Q: What does AM05 give for SnCr$_2$Te$_4$ [I4$_1$/amd]?
A: The largest on-site spin moment is 3.243 Bohr magnetons.

Task: estimate the DFT (r2SCAN) result for the (10$\bar{1}$0) facet of FeCo$_4$Pt [P6/mmm] (6.9 Å film).
Answer: net spin moment 1.8 Bohr magnetons per atom

Q: What does DFT (r2SCAN) give for As substituting for Si in Mg2LaSi2 [I4/mmm] (6.25% As)?
A: The unit-cell edge length a is 4.337 angstrom, the c-axis lattice parameter is 11.51 angstrom, the ⟨d$_{NN}$⟩ at the dopant site is 2.597 angstrom and the atomic volume change ΔΩ/Ω$_0$ is 0.145 %.

Task: estimate the PBEsol+DMFT result for the (100) surface of CaMnFeSi2 [I-4m2] (7.7 Å film).
Answer: theoretical bandgap energy 0.0 eV

Task: estimate the HSEsol result for the (001) facet of Sc$_4$TiO$_4$Se$_4$ [C2/m] (16.2 Å film).
Answer: density of states N(E) averaged over approximately E$_F$ ± 0.2 eV 0.081 states/eV per atom

Q: What does DFT (r2SCAN) give for La$_4$SnAsS$_2$ [P2/m]?
A: The unit-cell edge length a is 7.495 angstrom, the length of lattice vector b is 4.377 angstrom and the c-axis lattice parameter is 7.589 angstrom.

Task: estimate the DFT (r2SCAN) result for Al substituting for Si in Ba3SiO5 [P-43m] (1 in 4).
Answer: net spin magnetic moment per cell 1 Bohr magnetons and largest on-site spin moment 0.234 Bohr magnetons

Q: What does DFT-PBEsol give for ScIn2S4 [Imma]?
A: The density of states N(E) averaged over approximately E$_F$ ± 0.4 eV is 0.399 states/eV per atom.

Task: estimate the DFT (r2SCAN) result for a substitutional As impurity at the Te site (site 2 of 4) in ordered Cd$_{0.8}$Zn$_{0.2}$S$_{0.2}$Te$_{0.8}$ [Cm] (1 in 12).
Answer: substitution energy 1.6 eV

Task: estimate the hybrid DFT (HSE06) result for a neutral Mo vacancy (site 5 of 8) in Mo8P5 [Pm] (26-atom cell).
Answer: density of states N(E) averaged over approximately E$_F$ ± 0.4 eV 0.437 states/eV per atom

Q: What does hybrid DFT (HSE06) give for LaAuAl$_3$Ga$_3$ [P4mm]?
A: The theoretical bandgap energy is 0.0 eV.

Task: estimate the DFT-PBEsol result for Np2Pt2In [P4/mbm].
Answer: cell volume per atom 21 Å3/atom

Task: estimate the hybrid DFT (HSE06) result for the (100) facet of Ge$_2$Si$_2$C [Imm2] (7.1 Å film) (remark: doubtful: the cells may differ in a second way, such as a distortion that only some of them made, so their differences needn't come from the stated change).
Answer: density of states N(E) averaged over approximately E$_F$ ± 0.2 eV 0.192 states/eV per atom

Q: What does HISS give for Ta3Mo13 [Pm-3m]?
A: The theoretical bandgap energy is 0.0 eV.

Task: estimate the DFT (r2SCAN) result for the (10$\bar{1}$0) facet of GdPdTl [P$\bar{6}$2m] (13.3 Å film).
Answer: density of states N(E) averaged over approximately E$_F$ ± 0.2 eV 0.644 states/eV per atom, spin polarization ratio near the Fermi energy 2.57 % and largest on-site spin moment 7.223 Bohr magnetons

Q: What does DFT-PBEsol give for the (110) surface of Sr2Ca2In2N [I41/amd] (9.1 Å film)?
A: The surface formation energy is 0.8 J m-2.